Relaxed structures from a DFT study of 2,2,6,6-tetramethyl-3,5-heptanedione (enol) adsorbed on hydroxylated anatase TiO2(001), with 4.7 terminal OH per nm²

They can include metastable forms and reference structures, such as a clean host or a free molecule. Learned potentials proposed many of the starting structures, and made any amorphous part.

A slab (C11H44O158Ti72), relaxed in r2SCAN+rVV10 with the first 126 atoms held:
285
Lattice="16.0162 0 0 0 16.0162 0 0 0 36" pbc="T T F"
H 9.958 5.551 5
H 1.95 13.559 5
H 14.754 0.463 5.51
H 6.746 8.471 5.51
H 10.25 1.409 5.616
H 2.242 9.417 5.616
O 10.219 4.954 5.709
H 6.497 6.484 5.725
O 2.211 12.962 5.709
H 14.505 14.492 5.725
H 12.298 1.502 5.768
O 13.131 2.053 5.821
H 9.249 3.735 5.76
O 5.84 5.739 5.788
O 7.384 7.803 5.818
H 4.29 9.51 5.768
O 5.123 10.061 5.821
H 1.241 11.743 5.76
O 13.848 13.747 5.788
O 15.392 15.811 5.818
O 10.915 0.749 5.883
O 8.667 2.93 5.881
O 2.907 8.757 5.883
O 0.658 10.938 5.881
O 6.492 1.167 6.598
O 1.571 1.506 6.622
O 3.839 3.863 6.621
O 14.852 4.218 6.598
O 1.2 6.479 6.627
O 14.5 9.176 6.598
O 9.579 9.515 6.622
O 11.848 11.871 6.621
O 6.844 12.226 6.598
O 9.208 14.487 6.627
O 12.167 6.858 6.658
O 4.159 14.866 6.658
Ti 13.693 2.987 7.22
Ti 5.073 5.052 7.205
Ti 11.011 5.653 7.233
Ti 5.685 10.995 7.22
Ti 13.081 13.06 7.205
Ti 3.003 13.661 7.233
Ti 0.365 0.361 7.269
Ti 7.715 2.343 7.252
Ti 2.356 7.69 7.28
Ti 8.373 8.369 7.269
Ti 15.723 10.351 7.252
Ti 10.364 15.698 7.28
Ti 5.368 0.027 7.417
Ti 2.706 2.705 7.414
Ti 0.011 5.345 7.405
Ti 13.376 8.035 7.417
Ti 10.714 10.713 7.414
Ti 8.019 13.353 7.405
O 12.133 4.129 7.643
O 9.47 6.822 7.65
O 4.125 12.137 7.643
O 1.462 14.83 7.65
O 6.531 3.824 7.693
O 3.888 6.589 7.657
O 14.539 11.832 7.693
O 11.896 14.597 7.657
O 9.057 1.023 7.778
O 4.028 1.355 7.785
O 14.994 1.624 7.752
O 1.326 3.99 7.78
O 14.694 6.686 7.775
O 1.049 9.031 7.778
O 12.036 9.363 7.785
O 6.986 9.632 7.752
O 9.335 11.998 7.78
O 6.686 14.694 7.775
O 0.06 0.046 9.237
O 10.711 0.019 9.233
O 8.052 2.701 9.218
O 13.377 2.707 9.204
O 5.367 5.364 9.187
O 10.733 5.395 9.197
O 2.703 8.027 9.233
O 8.069 8.054 9.237
O 0.044 10.709 9.218
O 5.369 10.715 9.204
O 2.725 13.403 9.197
O 13.375 13.373 9.187
O 5.392 0.047 9.333
O 2.711 2.708 9.337
O 0.035 5.372 9.328
O 13.4 8.055 9.333
O 10.719 10.716 9.337
O 8.043 13.38 9.328
Ti 6.707 4.029 9.633
Ti 12.032 4.013 9.639
Ti 4.057 6.707 9.639
Ti 9.362 6.693 9.65
Ti 4.024 12.021 9.639
Ti 14.715 12.037 9.633
Ti 1.354 14.701 9.65
Ti 12.065 14.715 9.639
Ti 4.034 1.363 9.728
Ti 9.363 1.35 9.663
Ti 14.718 1.375 9.658
Ti 1.37 4.038 9.727
Ti 14.708 6.693 9.728
Ti 1.355 9.358 9.663
Ti 6.71 9.383 9.658
Ti 12.042 9.371 9.728
Ti 9.378 12.046 9.727
Ti 6.7 14.701 9.728
O 2.705 0.021 10.096
O 8.034 0.018 10.125
O 13.389 0.027 10.058
O 0.03 2.708 10.119
O 5.373 2.7 10.103
O 10.705 2.7 10.059
O 2.707 5.369 10.093
O 8.041 5.367 10.06
O 13.372 5.361 10.093
O 0.026 8.026 10.125
O 5.381 8.035 10.058
O 10.713 8.029 10.096
O 2.697 10.708 10.059
O 8.038 10.716 10.119
O 13.381 10.708 10.103
O 0.033 13.375 10.06
O 5.364 13.369 10.093
O 10.715 13.377 10.093
O 12.048 4.023 11.62
O 9.357 6.706 11.645
O 4.041 12.031 11.605
O 1.359 14.704 11.637
O 4.038 1.362 11.687
O 9.384 1.365 11.686
O 14.714 1.351 11.656
O 1.364 4.027 11.669
O 6.715 4.022 11.665
O 4.029 6.714 11.659
O 14.701 6.697 11.7
O 6.717 9.345 11.665
O 1.38 9.378 11.69
O 12.042 9.375 11.696
O 9.385 12.024 11.679
O 14.735 12.045 11.669
O 6.697 14.699 11.701
O 12.055 14.725 11.666
Ti 2.699 0.008 12.027
Ti 0.017 2.687 12.038
Ti 13.356 5.369 12.037
Ti 5.377 13.346 12.033
Ti 13.373 0.015 12.102
Ti 8.049 0.06 12.118
Ti 5.383 2.712 12.125
Ti 10.729 2.687 12.08
Ti 8.023 5.344 12.079
Ti 2.708 5.369 12.091
Ti 5.347 8.026 12.089
Ti 10.676 8.045 12.05
Ti 0.053 8.063 12.117
Ti 2.719 10.713 12.078
Ti 8.07 10.651 12.063
Ti 13.4 10.726 12.113
Ti 0.026 13.36 12.093
Ti 10.714 13.39 12.086
O 1.378 1.372 12.421
O 14.698 4.027 12.435
O 6.709 11.998 12.44
O 4.038 14.692 12.416
O 12.086 1.366 12.532
O 4.059 4.06 12.543
O 9.401 4.051 12.459
O 1.359 6.695 12.52
O 6.697 6.698 12.491
O 12.028 6.708 12.456
O 4.061 9.391 12.518
O 9.395 9.368 12.509
O 14.729 9.369 12.541
O 1.39 12.071 12.509
O 12.078 12.08 12.494
O 9.347 14.714 12.504
O 14.752 14.731 12.546
O 6.702 1.363 12.574
O 2.697 0.011 13.97
O 0.013 2.677 13.994
O 10.874 2.861 13.997
O 2.395 5.079 13.987
O 13.331 5.332 13.997
O 10.698 8.031 14.033
O 8.064 10.682 14.037
O 2.967 10.983 13.983
O 10.492 13.198 13.983
O 5.313 13.297 13.978
O 13.476 0.097 14.104
O 5.182 2.543 14.075
O 8.049 5.342 14.057
O 16.001 7.941 14.111
O 5.343 8.025 14.089
O 13.31 10.658 14.06
O 0.151 13.463 14.097
O 7.969 15.949 14.115
Ti 1.376 1.358 14.331
Ti 14.688 4.009 14.345
Ti 6.695 11.992 14.337
Ti 4.046 14.697 14.333
Ti 9.627 4.289 14.429
Ti 12.043 6.702 14.362
Ti 12.324 1.653 14.531
Ti 3.692 3.715 14.514
Ti 1.036 6.368 14.474
Ti 6.877 6.906 14.458
Ti 14.458 9.127 14.528
Ti 9.397 9.353 14.506
Ti 4.306 9.662 14.512
Ti 11.797 11.822 14.47
Ti 1.701 12.366 14.475
Ti 9.048 14.408 14.468
Ti 15.012 15.015 14.513
Ti 6.392 1.071 14.56
O 8.067 8.078 14.873
O 10.786 5.488 14.967
O 13.265 7.9 15.017
O 10.615 10.625 15.01
O 0.201 0.154 15.091
O 2.512 2.487 15.15
O 13.533 2.841 15.137
O 15.826 5.216 15.107
O 5.562 10.791 15.127
O 7.827 13.24 15.055
O 2.84 13.575 15.134
O 5.214 15.831 15.117
O 4.253 4.648 15.908
O 2.083 6.897 15.902
O 3.344 9.142 15.92
O 1.157 11.352 15.916
O 12.31 12.72 15.931
O 10.057 14.921 15.936
H 10.857 0.266 16.02
O 11.455 1.066 15.96
O 7.05 1.816 16.005
O 9.085 3.382 15.966
H 5.072 5.222 16.034
H 2.817 8.294 15.986
O 15.091 9.81 16.038
H 7.798 2.475 16.062
O 6.297 6.131 16.067
H 2.76 6.237 16.139
H 15.828 10.472 16.087
H 13.107 13.307 16.053
O 14.362 14.244 16.071
H 10.756 14.273 16.143
H 1.821 10.681 16.162
H 9.765 2.777 16.304
H 8.681 11.519 16.512
H 6.954 5.716 16.637
H 10.575 7.627 16.622
O 9.676 8.896 16.662
H 15.005 13.907 16.704
H 14.191 6.527 16.819
O 11.395 7.106 16.909
H 7.592 10.28 17.175
H 13.041 5.313 17.413
C 8.277 11.092 17.429
C 13.753 6.085 17.713
C 10.163 9.472 17.694
H 10.876 12.12 17.733
C 11.93 7.801 17.896
H 7.708 11.875 17.934
H 14.508 8.744 18.117
H 14.554 5.605 18.277
C 11.336 8.976 18.303
C 9.408 10.621 18.334
C 13.099 7.153 18.594
C 10.354 11.793 18.633
C 14.142 8.203 18.991
H 9.767 12.629 19.018
H 11.742 9.494 19.155
H 11.1 11.538 19.386
H 14.986 7.697 19.464
H 8.142 9.239 19.461
H 11.767 5.737 19.599
C 8.815 10.077 19.65
H 13.747 8.923 19.709
C 12.522 6.481 19.859
H 8.243 10.872 20.132
H 9.595 9.749 20.339
H 13.333 5.977 20.389
H 12.074 7.216 20.529

A slab (H24O156Ti72), relaxed in r2SCAN+rVV10 with the first 126 atoms held:
252
Lattice="16.0162 0 0 0 16.0162 0 0 0 29" pbc="T T F"
H 9.958 5.551 5
H 1.95 13.559 5
H 14.754 0.463 5.51
H 6.746 8.471 5.51
H 10.25 1.409 5.616
H 2.242 9.417 5.616
O 10.219 4.954 5.709
H 6.497 6.484 5.725
O 2.211 12.962 5.709
H 14.505 14.492 5.725
H 12.298 1.502 5.768
O 13.131 2.053 5.821
H 9.249 3.735 5.76
O 5.84 5.739 5.788
O 7.384 7.803 5.818
H 4.29 9.51 5.768
O 5.123 10.061 5.821
H 1.241 11.743 5.76
O 13.848 13.747 5.788
O 15.392 15.811 5.818
O 10.915 0.749 5.883
O 8.667 2.93 5.881
O 2.907 8.757 5.883
O 0.658 10.938 5.881
O 6.492 1.167 6.598
O 1.571 1.506 6.622
O 3.839 3.863 6.621
O 14.852 4.218 6.598
O 1.2 6.479 6.627
O 14.5 9.176 6.598
O 9.579 9.515 6.622
O 11.848 11.871 6.621
O 6.844 12.226 6.598
O 9.208 14.487 6.627
O 12.167 6.858 6.658
O 4.159 14.866 6.658
Ti 13.693 2.987 7.22
Ti 5.073 5.052 7.205
Ti 11.011 5.653 7.233
Ti 5.685 10.995 7.22
Ti 13.081 13.06 7.205
Ti 3.003 13.661 7.233
Ti 0.365 0.361 7.269
Ti 7.715 2.343 7.252
Ti 2.356 7.69 7.28
Ti 8.373 8.369 7.269
Ti 15.723 10.351 7.252
Ti 10.364 15.698 7.28
Ti 5.368 0.027 7.417
Ti 2.706 2.705 7.414
Ti 0.011 5.345 7.405
Ti 13.376 8.035 7.417
Ti 10.714 10.713 7.414
Ti 8.019 13.353 7.405
O 12.133 4.129 7.643
O 9.47 6.822 7.65
O 4.125 12.137 7.643
O 1.462 14.83 7.65
O 6.531 3.824 7.693
O 3.888 6.589 7.657
O 14.539 11.832 7.693
O 11.896 14.597 7.657
O 9.057 1.023 7.778
O 4.028 1.355 7.785
O 14.994 1.624 7.752
O 1.326 3.99 7.78
O 14.694 6.686 7.775
O 1.049 9.031 7.778
O 12.036 9.363 7.785
O 6.986 9.632 7.752
O 9.335 11.998 7.78
O 6.686 14.694 7.775
O 0.06 0.046 9.237
O 10.711 0.019 9.233
O 8.052 2.701 9.218
O 13.377 2.707 9.204
O 5.367 5.364 9.187
O 10.733 5.395 9.197
O 2.703 8.027 9.233
O 8.069 8.054 9.237
O 0.044 10.709 9.218
O 5.369 10.715 9.204
O 2.725 13.403 9.197
O 13.375 13.373 9.187
O 5.392 0.047 9.333
O 2.711 2.708 9.337
O 0.035 5.372 9.328
O 13.4 8.055 9.333
O 10.719 10.716 9.337
O 8.043 13.38 9.328
Ti 6.707 4.029 9.633
Ti 12.032 4.013 9.639
Ti 4.057 6.707 9.639
Ti 9.362 6.693 9.65
Ti 4.024 12.021 9.639
Ti 14.715 12.037 9.633
Ti 1.354 14.701 9.65
Ti 12.065 14.715 9.639
Ti 4.034 1.363 9.728
Ti 9.363 1.35 9.663
Ti 14.718 1.375 9.658
Ti 1.37 4.038 9.727
Ti 14.708 6.693 9.728
Ti 1.355 9.358 9.663
Ti 6.71 9.383 9.658
Ti 12.042 9.371 9.728
Ti 9.378 12.046 9.727
Ti 6.7 14.701 9.728
O 2.705 0.021 10.096
O 8.034 0.018 10.125
O 13.389 0.027 10.058
O 0.03 2.708 10.119
O 5.373 2.7 10.103
O 10.705 2.7 10.059
O 2.707 5.369 10.093
O 8.041 5.367 10.06
O 13.372 5.361 10.093
O 0.026 8.026 10.125
O 5.381 8.035 10.058
O 10.713 8.029 10.096
O 2.697 10.708 10.059
O 8.038 10.716 10.119
O 13.381 10.708 10.103
O 0.033 13.375 10.06
O 5.364 13.369 10.093
O 10.715 13.377 10.093
O 12.051 4.018 11.607
O 9.364 6.696 11.636
O 4.043 12.025 11.607
O 1.356 14.704 11.636
O 4.041 1.358 11.687
O 9.377 1.375 11.694
O 14.705 1.355 11.656
O 1.363 4.031 11.67
O 6.714 4.037 11.68
O 4.055 6.699 11.672
O 14.709 6.693 11.699
O 1.37 9.383 11.694
O 6.697 9.363 11.656
O 12.049 9.367 11.687
O 9.371 12.039 11.67
O 14.722 12.045 11.68
O 6.7 14.701 11.699
O 12.063 14.707 11.672
Ti 2.693 0.011 12.028
Ti 0.019 2.685 12.039
Ti 13.372 5.353 12.03
Ti 10.701 8.019 12.028
Ti 8.027 10.693 12.039
Ti 5.364 13.361 12.03
Ti 13.367 0.018 12.106
Ti 8.057 0.055 12.126
Ti 5.386 2.71 12.127
Ti 10.725 2.703 12.083
Ti 2.71 5.37 12.097
Ti 8.03 5.351 12.096
Ti 5.359 8.025 12.106
Ti 0.049 8.063 12.126
Ti 2.717 10.711 12.083
Ti 13.394 10.718 12.127
Ti 0.022 13.359 12.096
Ti 10.718 13.378 12.097
O 1.378 1.371 12.425
O 14.706 4.019 12.435
O 12.039 6.69 12.421
O 9.386 9.38 12.425
O 6.698 12.027 12.436
O 4.031 14.697 12.421
O 12.053 1.357 12.537
O 4.053 4.05 12.542
O 9.396 4.061 12.508
O 1.37 6.71 12.53
O 6.739 6.726 12.548
O 4.046 9.365 12.537
O 1.387 12.068 12.508
O 12.061 12.058 12.541
O 9.378 14.718 12.53
O 14.747 14.734 12.548
O 6.713 1.362 12.576
O 14.721 9.37 12.575
O 2.681 0.004 13.972
O 0.013 2.668 13.993
O 10.984 2.986 13.982
O 2.397 5.077 13.99
O 13.322 5.309 13.979
O 10.69 8.012 13.972
O 8.021 10.676 13.993
O 2.976 10.994 13.982
O 10.406 13.086 13.99
O 5.314 13.317 13.979
O 13.474 0.114 14.095
O 5.18 2.532 14.068
O 8.155 5.454 14.093
O 15.944 7.892 14.112
O 5.466 8.122 14.095
O 13.188 10.54 14.068
O 0.146 13.461 14.093
O 7.936 15.9 14.112
Ti 1.365 1.353 14.339
Ti 12.043 6.693 14.344
Ti 9.374 9.361 14.339
Ti 4.035 14.701 14.344
Ti 14.686 4.002 14.356
Ti 6.678 12.011 14.356
Ti 12.331 1.672 14.52
Ti 3.693 3.708 14.509
Ti 9.704 4.356 14.477
Ti 1.026 6.357 14.482
Ti 6.991 6.998 14.516
Ti 4.323 9.68 14.52
Ti 11.701 11.716 14.509
Ti 1.695 12.363 14.478
Ti 9.034 14.366 14.482
Ti 14.999 15.006 14.515
Ti 6.391 1.06 14.558
Ti 14.399 9.069 14.558
O 0.184 0.143 15.098
O 2.511 2.481 15.145
O 15.83 5.195 15.118
O 10.842 5.562 15.139
O 13.204 7.833 15.126
O 8.192 8.151 15.099
O 10.519 10.489 15.145
O 7.822 13.203 15.118
O 2.834 13.569 15.139
O 5.195 15.841 15.126
O 13.561 2.823 15.161
O 5.553 10.831 15.161
O 11.376 1.112 15.907
O 9.147 3.336 15.908
O 4.283 4.629 15.899
O 2.067 6.908 15.903
O 3.367 9.119 15.906
O 1.142 11.343 15.909
O 12.292 12.636 15.899
O 10.074 14.918 15.902
H 10.832 0.274 15.975
O 7.065 1.811 15.991
H 7.812 2.466 16.044
H 5.078 5.223 16.015
O 6.282 6.225 16.045
H 2.824 8.28 15.975
O 15.075 9.821 15.99
H 15.823 10.475 16.043
H 13.087 13.231 16.015
O 14.289 14.235 16.045
H 9.814 2.685 16.193
H 2.72 6.244 16.183
H 1.808 10.691 16.193
H 10.728 14.254 16.182
H 6.861 6.049 16.795
H 14.866 14.065 16.798

The free adsorbate (C11H20O2), relaxed in r2SCAN+rVV10:
33
C11H20O2
C -2.633 -0.653 1.471
C -2.094 -1.482 0.296
C -3.258 -2.008 -0.538
C -1.269 -2.661 0.832
C -1.197 -0.593 -0.564
O -1.5 -0.385 -1.761
C -0.023 -0.008 0.01
C 0.791 0.789 -0.759
O 0.499 1.024 -2.021
C 2.061 1.458 -0.287
C 3.22 0.938 -1.154
C 2.354 1.169 1.183
C 1.909 2.973 -0.493
H -1.831 -0.284 2.112
H -3.296 -1.271 2.08
H -3.204 0.206 1.112
H -2.902 -2.595 -1.384
H -3.858 -1.19 -0.937
H -3.896 -2.64 0.082
H -0.448 -2.33 1.468
H -0.849 -3.249 0.013
H -1.912 -3.316 1.424
H 0.226 -0.193 1.041
H -0.375 0.504 -2.183
H 3.04 1.146 -2.207
H 4.148 1.429 -0.854
H 3.347 -0.139 -1.03
H 3.277 1.675 1.472
H 1.556 1.534 1.832
H 2.489 0.101 1.364
H 2.829 3.477 -0.189
H 1.089 3.368 0.11
H 1.712 3.206 -1.538
